crystal, symmetry, theory, calculated band gap [eV]
Al2As4In3Sb, "Imm2, orthorhombic", HISS, 1.22